Computed values

Formula	System	Theory	Remark	Result
clean Si(001)-2×1	band of the umbrella of CH3 bonded to Si (one mode per cell) at the reacting site after the step SiH3CH3(g) → SiH2CH3* + H* (at the two atoms of one dimer (bare Si and bare Si)), 2.4 nm² cell	r²SCAN+rVV10	not checked against measurements; this method's intensities are noisy on Si and Ge, and weak ones by twofold or more; the product may have lower forms	IR intensity per cell from the dynamic dipole normal to the surface 0.0 km/mol
low-cristobalite SiO2(101) (NH2 coverage: 4.9 nm⁻²)	band of the antisymmetric Hf-Cl stretch of Cl bonded to Hf (one mode per cell) at the reacting site after the step N-H* + HfCl4 → N-HfCl3* + HCl, computational cell 1.6 nm² in area	r²SCAN+rVV10	not checked against measurements; one of several forms of this termination; the product may have lower forms; less sure, as it couples to atoms that were held	IR intensity per cell from the dynamic dipole normal to the surface 20 km/mol
hydroxylated α-Al2O3(0001), with 15.3 bridging OH per nm²	band of the O-H stretch of weakly hydrogen-bonded OH bonded to two Al (the lower in wavenumber of 2 such; one mode per cell) at the reacting site after the step O-H* + MoOCl4 → O-MoOCl3* + HCl, 1.4 nm² cell	DFT-PBEsol	not checked against measurements; the product may have lower forms	IR intensity per cell from the dynamic dipole normal to the surface 94 km/mol
hydroxylated m-HfO2(-111) with 2.3 terminal and 2.3 bridging OH groups per nm²	band of the torsion of OH bonded to Hf (one mode per cell) at the reacting site before the step O-H* + ZnEt2 → O-ZnEt* + C2H6, computational cell 1.3 nm² in area	r²SCAN+rVV10	not checked against measurements	IR intensity per cell from the dynamic dipole normal to the surface 51 km/mol
β-Si3N4(0001) with surface densities of 6.0 nm⁻² for NH2 and 6.0 nm⁻² for NH	band of the scissor of NH2 bonded to two Si (one mode per cell) at the reacting site before the step N-MoCl4* + NH3 → N-MoCl3(NH2)* + HCl (earlier: MoCl5 binds at N-H and loses Cl as HCl; one surface proton had also moved), computational cell 1.5 nm² in area	rev-vdW-DF2	not checked against measurements	IR intensity per cell from the dynamic dipole normal to the surface 20 km/mol
Ge(110) surface with all other sites capped by H	band of the Ge-H stretch of GeH bonded to three Ge (one mode per cell) at the reacting site after the step GeH3* → GeH* + H2(g) (at two bonded surface atoms (Ge-GeH3 and Ge-H)), computational cell 1.4 nm² in area	r²SCAN+rVV10	not checked against measurements; this method's intensities are noisy on Si and Ge, and weak ones by twofold or more; the product may have lower forms	IR intensity per cell from the dynamic dipole normal to the surface 6.0 km/mol
bare AlN(10-10)	band of the antisymmetric deformation of CH3 bonded to Al and Si (mixed with the antisymmetric deformation of CH3 bonded to Si; 2 modes per cell) at the reacting site after the step SiMe3(NMe2) → SiMe3* + NMe2*, 0.9 nm² cell	DFT-PBEsol	not checked against measurements; the product may have lower forms; rough, from few k-points	IR intensity per cell summed over both in-plane directions 0.6 km/mol